Calculated properties

At the HISS level, GaOs6Mn [P-6m2] (at the lattice parameters of MnNi6Ga) shows a theoretical bandgap of 0.00 eV. At the r²SCAN level, FeSc3O6 [Cmc21] (FM spin arrangement) shows a lattice parameter a of 8.302 Å, a b lattice parameter of 10.42 Å, a c lattice constant of 5.158 Å, a mass per unit volume of 4.269 g cm⁻³ and a mean nearest-neighbor separation of 1.974 Å. At the HISS level, C10H14O4Pt [P-1] (at a pressure of 4 GPa) shows a theoretical bandgap of 3.86 eV. According to HSE03, C10H8I2N2Pt [C2/c] (at a pressure of 2 GPa) (remark: doubtful) has an electron effective mass m* of 2.40 m_0. According to PET-OMat-S (machine-learned potential), V4Au [Fmmm] has a shear modulus (VRH average) of 33.50 GPa, a Hill Young's modulus EH of 94.31 GPa, a VRH Poisson's ratio of 0.408, a longitudinal acoustic velocity (polycrystalline average) of 4.822 km/s, an aggregate shear-wave velocity VS of 1.903 km/s and a Debye temperature ΘD from the average sound velocity of 264.0 K. At the AM05 level, OsCoBa2O6 [I4/mmm] (at the lattice parameters of Sr2CoOsO6) shows a magnetic moment of 0.41 μ_B/atom. At the PBEsol level, RhFeMnGe [F-43m] ((111) biaxial strain, ε = -2.4%) shows a volume per atom of 12.0 A^3/atom. According to PBEsol+D3(BJ), BaS [Pm-3m] (at 3 GPa) has an electron effective mass m* of 0.28 m_0. At the r²SCAN level, Lu4Sb2BiAs [R-3m] (R-3m atomic arrangement with 40% mixed pairs) shows a density of states within about 0.4 eV of the Fermi energy of 0.138 states/eV per atom. At the rev-vdW-DF2 level, BiSb3S2Se2Te2 [Pm] (under uniaxial strain of -3.6% in the [100] direction) shows a theoretical bandgap of 0.19 eV. At the r²SCAN level, Bi3Ag4Zn4Sb [I4mm] (remark: doubtful: it relaxed to a cell whose proportions differ from the given one's by over 8%) shows a lowest ω_opt(Γ) (< 0 if imaginary) of -26.56 cm-1. At the RPA@r2SCAN level, Al3Ru3WTi [Pmm2] shows a formation energy per atom of -0.28 eV/atom. At the r²SCAN level, Hf5Zr3Pt2Cu2 [Cm] (at 3 GPa) shows a volume per atom of 18.8 A^3/atom. According to r²SCAN, ZrHfBa2F12 [C222] ((100) biaxial strain, ε = +1.5%) has a volume per atom of 15.2 A^3/atom. According to HSE06, WMoBa2O8 [I-4] has a theoretical lowest direct band-gap energy E_dir of 5.883 eV. According to r²SCAN, In4CuAg2 [C2/m] (at a pressure of 3 GPa) has a theoretical bandgap of 0.00 eV. According to LDA, B20 RuGe [P213] (+0.75% uniaxial strain along [001]) has an optical absorption threshold at 10 per micron of 0.297 eV, a reflectivity at 589 nm of 54.91 %, a refractive index at a wavelength of 589 nm of 4.516, an imaginary part of the refractive index at 589 nm of 3.104, a refractive index at a wavelength of 193 nm of 2.570 and an imaginary part of the refractive index at 193 nm of 2.912. According to HSE06, SiGeS4 [I-4] (-1% biaxial strain in the (100) plane) (remark: doubtful) has a hole effective mass (harmonic mean over directions) of 1.166 m_0. At the HSE06 level, CdPtVLi [F-43m] shows a theoretical lowest direct band-gap energy E_dir of 0.780 eV, a shear modulus (VRH average) of 42.93 GPa, a Hill Young's modulus EH of 116.7 GPa, a single-crystal elastic constant C11 of 177.4 GPa, a single-crystal elastic constant C12 of 119.0 GPa and a single-crystal elastic constant C44 of 55.59 GPa. According to PBEsol, ZnCu2GeS4 [Aem2] has a formation energy per atom of -0.48 eV/atom. According to PBEsol+D3(BJ), AlGa3PAs3 [Pmm2] (under uniaxial strain of -3% in the [100] direction) has an energy relative to the unstrained structure of 7.604 meV/atom and a uniaxial stress (tension positive) of -3.764 GPa. According to MS1, Al6NP4As [P3m1] (at a pressure of 6 GPa) has an optical absorption threshold at 10 per micron of 3.827 eV, a reflectivity at 589 nm of 23.89 %, a refractive index at a wavelength of 589 nm of 2.911, an imaginary part of the refractive index at 589 nm of 0.067, a refractive index at a wavelength of 193 nm of 2.057 and an imaginary part of the refractive index at 193 nm of 2.764. According to PET-MAD-S 1.6 (machine-learned potential), Al2Pd [Fm-3m] (at a pressure of 4 GPa) has a volume per atom of 16.7 A^3/atom. At the HSE06 level, NaCu3ZrSe2S2 [Cmm2] shows a theoretical lowest direct band-gap energy E_dir of 2.916 eV and a median energy of optical transitions of 6.644 eV. According to SevenNet-0 (machine-learned potential), VS [Cmcm] (at the lattice parameters of VSe) (remark: doubtful: it relaxed to a cell whose proportions differ from the given one's by over 8%) has a largest normal-mode wavenumber at the simulation cell's Brillouin-zone center of 214.6 cm-1. According to r²SCAN, Ti6RuGa2 [P-62m] has a formation energy per atom of -0.42 eV/atom. At the PET-OMat-S (machine-learned potential) level, TiFe2NiO6 [R3] shows a volume per atom of 10.5 A^3/atom. At the r²SCAN level, TiPbGe2O7 [C2] (remark: doubtful) shows an electron effective mass m* of 3.12 m_0. According to HSE06+BSE, ScF3 [P63/mmc] (at the lattice parameters of YF3) has a binding energy of the lowest Q = 0 exciton of 1.373 eV, a first bright exciton energy EX of 5.171 eV and a n_BSE(589 nm) of 1.884. When unstrained ScF3 (Pm-3m) is measured, the refractive index is 1.401 (at 589 nm). According to HSE12s, SrLi2K2P2 [R-3m] ((0001) biaxial strain, ε = -1%) has a theoretical bandgap of 0.00 eV. According to r²SCAN, HgSrAs [P-6m2] (at the lattice parameters of SrAuAs) has a single-crystal elastic constant C44 of 33.18 GPa. At the PBEsol level, Sn6NO [R-3] shows a lowest ω_opt(Γ) (< 0 if imaginary) of -174.1 cm-1.